DFT results

Compound  Symmetry  System  Theory  Calculated band gap [eV]
NiFe  -  thin (110)-oriented layer, about 10 Å thick ({110} on the underlying cubic axes)  PBEsol  0.00
LaRhGeO  P4/nmm, No. 129  -  GAM  0.00